With HISS, we obtain for ZrHfSe3Te (P-3m1) a density of states within about 0.4 eV of the Fermi level of 0.090 states/eV per atom.

Calculations on a Sb-for-As substitution (site 4 of 4) in Ga6InAs7 (I-4m2) (1 in 35) with hybrid DFT (HSE06) (remark: doubtful: it includes the strain energy of another functional's geometry) yield a substitution energy of 0.64 eV.